Within r²SCAN, an extra Ir atom in amorphous ZnSnO3 (charge -1, mean over cells' lowest sites) (remark: a learned potential made the glass; charge or spin leaves the guest in some cells) is found to have a Bader charge of Ir of 0.41 e and a net spin moment of 0.0 μB.
Within r2SCAN on r2SCAN+rVV10 geometries, a surface Ir atom (bonded to 9 Ir, and to W of the adsorbate; 0.3 Å above the adsorbate-free surface's top heavy atom) beside the adsorbed product of the step WF6 → WF5* + F* on bare Ir(111) (coverage 0.98 per nm²) (remark: the product may have lower forms) is found to have a Bader charge of Ir (ground state) of -0.38 e and a Bader charge of Ir (with the core hole, counting its charge) of -0.51 e.
an additional Ir atom in BPSG containing three B and two P atoms for every 14 Si atoms (charge: 0, configurational average over supercells) was studied in r²SCAN (remark: the glass is a bond-switching model), where its Bader charge of Ir (at the transition state of migration) equals -0.10 e, its net spin moment (at the transition state of migration) equals 1 μB, its distance from Ir to its nearest atom (at the transition state of migration) equals 2.01 Å and its strain energy of the glass (at the transition state of migration) equals 4.50 eV.
Within r²SCAN, an extra Ir atom in amorphous Na2Si2O5 (charge -1, mean over cells' lowest sites) (remark: a learned potential made the glass) is found to have a Bader charge of Ir of -0.72 e and a net spin moment of 0.0 μB.
The Ir$_{P}$ defect in MoP [No. 187] was studied in r²SCAN, where its Bader charge of Ir equals -0.82 e, its magnetic moment of Ir equals 0 μB, its relaxation volume equals 6.6 Å³, its shortest Ir-Mo distance equals 2.55 Å and its shortest Ir-P distance equals 3.10 Å.
The Ir$_{Ni}$ defect in AlNi [No. 221] was studied in r²SCAN, where its Bader charge of Ir equals -3.52 e, its magnetic moment of Ir equals 0 μB, its relaxation volume equals 4.5 Å³, its shortest Ir-Al distance equals 2.53 Å and its shortest Ir-Ni distance equals 2.85 Å.
Ir migration by the vacancy mechanism in TiC [Fm-3m] (on Ti's site, paired with a vacancy of Ti) was studied in r²SCAN, where its Bader charge of Ir (at the transition state) equals 0.63 e, its magnetic moment of Ir (at the transition state) equals 0 μB, its relaxation volume (at the transition state) equals 8.7 Å³ and its shortest Ir-C distance (at the transition state) equals 1.87 Å.
Within r²SCAN, an extra Ir atom in amorphous InGaZnO4 (charge -1, mean over cells' lowest sites) (remark: a learned potential made the glass; charge or spin leaves the guest in some cells) is found to have a Bader charge of Ir of 0.40 e and a net spin moment of 0.7 μB.
Within r²SCAN, vacancy-mediated migration of Ir in Al$_{3}$Ru$_{2}$ [No. 139] (substituting for Al, as a complex with a vacant Al site) is found to have a Bader charge of Ir (at the transition state) of -2.05 e, a magnetic moment of Ir (at the transition state) of 0 μB, a relaxation volume (at the transition state) of -5.0 Å³, a shortest Ir-Al distance (at the transition state) of 2.49 Å and a shortest Ir-Ru distance (at the transition state) of 2.60 Å.
Within r²SCAN, interstitially incorporated Ir in amorphous Nb$_{2}$O$_{5}$ (charge: +1, configurational average over supercells) (remark: a learned potential made the glass) is found to have a Bader charge of Ir (at the transition state of migration) of 0.76 e, a net spin moment (at the transition state of migration) of 0.0 μB, a distance from Ir to its nearest atom (at the transition state of migration) of 1.96 Å and a strain energy of the glass (at the transition state of migration) of 2.10 eV.
Within r²SCAN, interstitially incorporated Ir in amorphous TiO$_{2}$ (charge state +2, averaged over the lowest-energy site in each cell) (remark: a learned potential made the glass) is found to have a Bader charge of Ir of 1.14 e and a net spin moment of 1 μB.